the aqueous cleavage of the Ge-O bond of Ge(OH)3-OSiH3 (a cluster model of SiGe's oxide) by H3PO4 (2 further explicit waters, etchant at 1 mol/L, an alternative to the lowest path found, associative path) was studied in ωB97M-V/SMD//B3LYP-D4 (remark: this method missed its lab check), where its Gibbs energy barrier at 25 °C (largest rise from the reactants or any minimum reached first) equals 49.1 kJ/mol.
Within ωB97M-V/C-PCM//B3LYP-D4, the aqueous cleavage of the Si-Ge bond of Si(SiH3)2(OH)-GeH3 (a cluster model of SiGe) by HF2⁻ (3 further explicit waters, etchant at 1 mol/L, associative path) (remark: this method missed its lab check; ωB97M-V's barriers for Ge and SiGe are far above those from measured etch rates) is found to have a Gibbs energy barrier at 25 °C (largest rise from the reactants or any minimum reached first) of 47.3 kJ/mol and a log10 of the Eyring rate per bond in s⁻¹ (25 °C, 1 mol/L of etchant) of 4.5.
Within r²SCAN-D4/SMD//B3LYP-D4, attack by H2F3⁻(aq) on the SiON model cluster Si(OSiH3)3-NHSiH3 with rupture of the Si–N bond (3 extra explicit H2O, [etchant] = 1 M, associative pathway) (remark: this method missed its lab check; ωB97M-V's Si-N barriers are far below those from measured etch rates) is found to have a Gibbs energy barrier at 25 °C (largest rise from the reactants or any minimum reached first) of 43.4 kJ/mol and a log10 of the Eyring rate per bond in s⁻¹ (25 °C, 1 mol/L of etchant) of 5.2.
Within ωB97M-V/C-PCM//B3LYP-D4, the aqueous cleavage of the Si-N bond of SiF3-N(SiH3)2 (a cluster model of silicon nitride) by OH⁻ (4 further explicit waters, etchant at 1 mol/L, associative path) (remark: this method missed its lab check; ωB97M-V's Si-N barriers are far below those from measured etch rates) is found to have a Gibbs energy barrier at 25 °C (largest rise from the reactants or any minimum reached first) of 82.7 kJ/mol and a log10 of the Eyring rate per bond in s⁻¹ (25 °C, 1 mol/L of etchant) of -1.7.
Within ωB97M-V/SMD//B3LYP-D4, the aqueous cleavage of the Si-H bond of Si(OH)-H on an edge of a ten-atom cage cut from silicon and capped with H, as on a (100) face (a cluster model of silicon) by HF with H3O⁺ (3 further explicit waters, etchant at 1 mol/L, its parts already together, an alternative to the lowest path found, associative path) (remark: this method missed its lab check) is found to have a Gibbs energy barrier at 25 °C (largest rise from the reactants or any minimum reached first) of 76.3 kJ/mol.
the wet-etch reaction in which liquid water breaks the Si-Si bond of silicon modeled as a SiH2(SiH3)-SiH3 cluster (microsolvated by 4 additional waters, in pure water, direct adduct-free channel) was studied in LC-ωPBE-D3(BJ)/SMD//B3LYP-D4 (remark: this method missed its lab check), where its Gibbs energy barrier at 25 °C (largest rise from the reactants or any minimum reached first) equals 135.7 kJ/mol and its log10 of the Eyring rate per bond in s⁻¹ (25 °C, in pure water) equals -11.0.
Within ωB97M-V/C-PCM//B3LYP-D4, the aqueous oxidation of the Si-H bond of Si(OSiH3)2(SiH3)-H (a cluster model of silicon's native oxide) by H2O2 with NH3 (3 further explicit waters, etchant at 1 mol/L, its parts already together, multistep oxidation) (remark: this method missed its lab check; probably too high, as this functional overestimates saddles with a long O-O bond) is found to have a Gibbs energy barrier at 25 °C (largest rise from the reactants or any minimum reached first) of 89.4 kJ/mol and a log10 of the Eyring rate per bond in s⁻¹ (25 °C, 1 mol/L of preassociated etchant) of -2.9.
H3O⁺-assisted cleavage of the Si–O bond by HF in water for the SiH(GeH3)2-OH cluster model of SiGe (direct mechanism without adduct formation, not the lowest-energy route found, 3 extra explicit waters, 1 mol L⁻¹ pre-associated etchant) was studied in ωB97M-V/C-PCM//B3LYP-D4 (remark: this method missed its lab check), where its Gibbs energy barrier at 25 °C (largest rise from the reactants or any minimum reached first) equals 48.8 kJ/mol.
Within r²SCAN-D4/SMD//B3LYP-D4, the reaction of F⁻ with the Si(SiH3)3–Cl cluster model of halogen-etched Si that breaks the Si–Cl bond in water (3 extra explicit H2O, [etchant] = 1 M, associative pathway) (remark: this method missed its lab check; rough, as its top isn't a saddle) is found to have a Gibbs energy barrier at 25 °C (largest rise from the reactants or any minimum reached first) of 32.7 kJ/mol and a log10 of the Eyring rate per bond in s⁻¹ (25 °C, 1 mol/L of etchant) of 7.1.
the aqueous cleavage of the Si-C bond of SiH-CH2 at a corner of the cage Si4(CH2)6, whose other corners bear H (a cluster model of SiC) by acid hydrolysis with H3O⁺ (1 M etchant, +3 explicit H2O, dissociative route) was studied in PBE0-D3(BJ)/SMD//B3LYP-D4 (remark: this method missed its lab check; probably too high, as the hydronium must stay beside the bond), where its Gibbs energy barrier at 25 °C (largest rise from the reactants or any minimum reached first) equals 174.5 kJ/mol and its log10 of the Eyring rate per bond in s⁻¹ (25 °C, 1 mol/L of etchant) equals -17.8.
Within LC-ωPBE-D3(BJ)/SMD//B3LYP-D4, Ge-O bond breaking by acid hydrolysis (H3O⁺, aqueous) in the Ge(OH)3-OGe(OH)3 cluster model of GeO2 (plus 4 explicit H2O, etchant conc. 1 M, proceeding associatively on a path other than the lowest found) (remark: this method missed its lab check; probably too high, as the hydronium must stay beside the bond) is found to have a Gibbs energy barrier at 25 °C (largest rise from the reactants or any minimum reached first) of 52.3 kJ/mol.
the Si(SiH3)2F-H cluster (silicon model) with its Si-H bond oxidized by H2O2 and NH3 in aqueous solution (3 additional explicit water molecules, 1 M preassociated etchant, stepwise oxidation) was studied in r²SCAN-D4/SMD//B3LYP-D4 (remark: this method missed its lab check), where its Gibbs energy barrier at 25 °C (largest rise from the reactants or any minimum reached first) equals 33.2 kJ/mol and its log10 of the Eyring rate per bond in s⁻¹ (25 °C, 1 mol/L of preassociated etchant) equals 7.0.
the oxidation by aqueous H2SO5 of the Si-Si bond at a (100)-like Si(OH)F-Si edge site of the H-terminated Si10 cage model of silicon (3 additional explicit water molecules, 1 M preassociated etchant, stepwise oxidation) was studied in LC-ωPBE-D3(BJ)/SMD//B3LYP-D4 (remark: this method missed its lab check; a lower path may exist), where its Gibbs energy barrier at 25 °C (largest rise from the reactants or any minimum reached first) equals 83.9 kJ/mol and its log10 of the Eyring rate per bond in s⁻¹ (25 °C, 1 mol/L of preassociated etchant) equals -1.9.
the Si–O bond-breaking reaction of the SiO2 model cluster Si(OSiH3)3-OSiH3 with HF and H3PO4 in water (3 additional explicit water molecules, 1 M preassociated etchant, associative pathway) was studied in r²SCAN-D4/SMD//B3LYP-D4 (remark: this method missed its lab check), where its Gibbs energy barrier at 25 °C (largest rise from the reactants or any minimum reached first) equals 64.5 kJ/mol and its log10 of the Eyring rate per bond in s⁻¹ (25 °C, 1 mol/L of preassociated etchant) equals 1.5.
Within LC-ωPBE-D3(BJ)/SMD//B3LYP-D4, the aqueous cleavage of the Si-N bond of Si(OH)3-NHSi(NH2)3 (a cluster model of silicon nitride) by HF2⁻ (3 further explicit waters, etchant at 1 mol/L, associative path) (remark: this method missed its lab check; ωB97M-V's Si-N barriers are far below those from measured etch rates) is found to have a Gibbs energy barrier at 25 °C (largest rise from the reactants or any minimum reached first) of 62.0 kJ/mol and a log10 of the Eyring rate per bond in s⁻¹ (25 °C, 1 mol/L of etchant) of 1.9.
Within DLPNO-CCSD(T)/CBS//B3LYP-D4 plus ωB97M-V/SMD solvation, the breaking of the silicon-silicon bond in SiF3-SiH2OH (a molecular model of silicon) by HF under aqueous conditions (3 extra explicit H2O, [etchant] = 1 M, associative pathway) (remark: this method missed its lab check) is found to have a Gibbs energy barrier at 25 °C (largest rise from the reactants or any minimum reached first, even off the path) of 96.8 kJ/mol and a log10 of the Eyring rate per bond in s⁻¹ (25 °C, 1 mol/L of etchant) of -4.2.